Computed values

* ordered Ge0.5Si0.5O2 (I4_1md), Bi_Ge, site fraction 1/6: DFT-LDA unit-cell edge length a 6.138 Å, c-axis lattice parameter 5.668 Å, mean dopant–neighbour distance over the 6 closest atoms 2.095 Å, atomic volume change ΔΩ/Ω0 5.304 %